Computed values

crystal	system	functional	remark	size of its energy difference between the two domains [eV]
Al_Hf–V_O pair at the 180° domain wall lying in the (010) plane of the polar o-phase (Pca2₁) of Hf₀.₅Zr₀.₅O₂	polar layers in register with no change of tetragonal pattern, alternating cation planes normal to c, complex with q = +1 at (0, 0, 0) and (0.25, -0.25, 0.25) referred to the non-polar parent cell, O site in 3-fold coordination, domain boundary area of 53 Å² per complex	LDA on r2SCAN+rVV10 geometries	not checked against measurements; the defect partly reverses its neighbours; uncorrected for its images' field, which can attract the wall	0.684
substitutional La on the Al site at the 180° domain wall lying in the (213̄0) plane of wurtzite AlN	IDB* wall with one kink per 2.5 unit cells, moving by kink propagation, q = 0, wall area per defect 82 Å²	LDA on r2SCAN+rVV10 geometries	not checked against measurements	0.000
Y substituting for Hf at the 180° domain wall on (100) in ferroelectric orthorhombic (Pca2_1) HfO₂	unflipped tetragonal distortion, zero polar-layer shift across the wall, q = -1, defect at x = 0, y = 0, z = 0 of the nonpolar parent cell, areal density 1/(51 Å²) on the wall	PBEsol on r2SCAN+rVV10 geometries	not checked against measurements; uncorrected for its images' field, which can attract the wall	0.004
O vacancy at the 180° domain wall on (010) in polar orthorhombic (Pca2₁) Hf₀.₅Zr₀.₅O₂	tetragonal pattern preserved, polar layers aligned, layered cation ordering along c, charge state +1, defect at (0.25, 0.75, 0.25) in the nonpolar parent cell, 3-fold coordinated O site, one defect per 53 Å² of wall area	r2SCAN on r2SCAN+rVV10 geometries	not checked against measurements; uncorrected for its images' field, which can attract the wall	0.039
substitutional Mg on the Al site at the 180° domain wall lying in the (213̄0) plane of wurtzite AlN	defect of charge -1, one per 81 Å² of domain wall, -2% biaxial strain at right angles to the polar axis, IDB* advancing by moving its pre-existing kinks (one every 2½ cells)	r2SCAN on r2SCAN+rVV10 geometries	not checked against measurements; uncorrected for its images' field, which can attract the wall	0.000
Ta substituting for Hf at the 180° domain wall on (100) in ferroelectric orthorhombic (Pca2_1) HfO₂	unflipped tetragonal distortion, zero polar-layer shift across the wall, q = +1, defect at x = 0, y = 0, z = 0 of the nonpolar parent cell, areal density 1/(51 Å²) on the wall	r2SCAN+rVV10	not checked against measurements; uncorrected for its images' field, which can attract the wall	0.004
La_Zr–V_O pair at the 180° domain wall lying in the (010) plane of the polar o-phase (Pca2₁) of ZrO₂	same sign of tetragonal distortion in both domains, no polar-layer offset, defect of charge +1 at fractional coordinates (0, 0, 0) and (-0.25, -0.25, -0.25) of the paraelectric parent, 3-coordinated oxygen site, wall area 54 Å² per defect	LDA on r2SCAN+rVV10 geometries	not checked against measurements; the defect's form is only metastable; uncorrected for its images' field, which can attract the wall; the defect changes its form as the wall passes	0.292
Si in place of Hf at the 180° domain wall on (100) in polar orthorhombic (Pca21) Hf0.5Zr0.5O2	with the tetragonal pattern kept and the polar layers in register, cations ordered in planes that alternate along c, charge 0, defect at (0, 0, 0) of the non-polar parent's cell, one defect per 51 Å² of wall	PBEsol on r2SCAN+rVV10 geometries	not checked against measurements; the defect partly reverses its neighbours	0.016
Y_Hf–V_O pair at the 180° domain wall lying in the (100) plane of the polar o-phase (Pca2₁) of Hf₀.₅Zr₀.₅O₂	reversal of the tetragonal pattern without a polar-layer shift, cations ordered on alternate planes normal to c, one defect of charge +1 per 51 Å² of wall, at (0, 0, 0) and (0.25, -0.25, -0.25) of the nonpolar prototype cell, O site in 3-fold coordination	r2SCAN on r2SCAN+rVV10 geometries	not checked against measurements; the defect changes its form as the wall passes; uncorrected for its images' field, which can attract the wall	0.136
a vacancy of O at the 180° domain wall on (100) in polar orthorhombic (Pca21) HfO2	with the tetragonal pattern kept and the polar layers in register, charge +2, defect at (0.25, 0.25, 0.25) of the non-polar parent's cell, 4-fold O site, one defect per 51 Å² of wall	PBEsol on r2SCAN+rVV10 geometries	not checked against measurements; uncorrected for its images' field, which can attract the wall	0.014
La_Hf–V_O pair at the 180° domain wall lying in the (010) plane of the polar o-phase (Pca2₁) of Hf₀.₅Zr₀.₅O₂	polar layers in register with no change of tetragonal pattern, alternating cation planes normal to c, complex with q = +1 at (0, 0, 0) and (-0.25, -0.25, -0.25) referred to the non-polar parent cell, O site in 3-fold coordination, domain boundary area of 53 Å² per complex	r2SCAN+rVV10	not checked against measurements; the defect's form is only metastable; uncorrected for its images' field, which can attract the wall; the defect changes its form as the wall passes	0.319
La in place of Hf paired with a vacancy of O at the 180° domain wall on (100) in polar orthorhombic (Pca21) HfO2	with the tetragonal pattern kept and the polar layers in register, charge +1, defect at (0, 0, 0) and (0.25, -0.25, -0.25) of the non-polar parent's cell, 3-fold O site, one defect per 51 Å² of wall	r2SCAN+rVV10	not checked against measurements; uncorrected for its images' field, which can attract the wall	0.956
Gd_Hf–V_O pair at the 180° domain wall lying in the (010) plane of the polar o-phase (Pca2₁) of Hf₀.₅Zr₀.₅O₂	polar layers in register with no change of tetragonal pattern, alternating cation planes normal to c, complex with q = +1 at (0, 0, 0) and (0.25, -0.25, 0.25) referred to the non-polar parent cell, O site in 3-fold coordination, domain boundary area of 53 Å² per complex	HSE06 on r2SCAN+rVV10 geometries	not checked against measurements; uncorrected for its images' field, which can attract the wall	0.084
Sr substituting for Hf at the 180° domain wall on (010) in ferroelectric orthorhombic (Pca2_1) HfO₂	unflipped tetragonal distortion, zero polar-layer shift across the wall, q = -2, defect at x = 0, y = 0, z = 0 of the nonpolar parent cell, areal density 1/(53 Å²) on the wall	HSE06 on r2SCAN+rVV10 geometries	not checked against measurements; uncorrected for its images' field, which can attract the wall	0.003
Al in place of Hf at the head-to-tail 90° domain wall on (011) in polar orthorhombic (Pca21) HfO2	a twin that exchanges b and c, by the operation (a,c,b), charge -1, defect at (0, 0, 0) of the non-polar parent's cell, one defect per 74 Å² of wall	PBEsol on r2SCAN+rVV10 geometries	not checked against measurements; the periodic cell distorts the wall's potential step; uncorrected for its images' field, which can attract the wall	0.001
N substituting for O at the 180° domain wall on (100) in ferroelectric orthorhombic (Pca2_1) Hf₀.₅Zr₀.₅O₂	tetragonal pattern preserved, polar layers aligned, layered cation ordering along c, charge state -1, defect at (0.25, 0.75, 0.25) in the nonpolar parent cell, 3-fold coordinated O site, one defect per 51 Å² of wall area	HSE06 on r2SCAN+rVV10 geometries	not checked against measurements; uncorrected for its images' field, which can attract the wall	0.035